First-principles data

[HISS] O_i near the SiO₂/GaN interface, both polar faces of GaN, 5.1 Å into the GaN from interface 2, the N face, (000-1), of GaN against SiO2, bonded to 4 Ga at charge +2, bonded to 3 Ga at charge -2 (remark: one site in one model; the same calculation in HSE06 missed its lab check): effective correlation energy U (negative for negative-U behavior), charge state -1 = -1.23 eV
[LAK on r²SCAN geometries] amorphous gallium zinc oxide with an atomic Ga:Zn ratio of 5:1, Ga atom (bonded to 4 O at 1.83 to 1.90 Å) (the higher in coupling of 2 such), defect-free quenched configuration #3 (remark: such values missed their lab check; a learned potential made the glass): C_Q(⁷¹Ga) = 19.2 MHz
[r²SCAN-D4//ωB97X-D3(BJ)] the product complex of the gas-phase ligand exchange MoOCl3 + Zn(C2H5)2 → MoO(C2H5)Cl2 + Zn(C2H5)Cl, doublet (remark: not checked against measurements): H(298 K) − ΣH(free reactants, 298 K) = -151.6 kJ mol⁻¹
[r2SCAN] diffusion of the pair of substitutional W and a vacancy on Si sites along the (211) twin boundary in C11b MoSi2 (remark: not checked against measurements; may be too low, as the bulk's cell is small): defect formation energy at the boundary minus that of the same defect in bulk MoSi₂ = -2.67 eV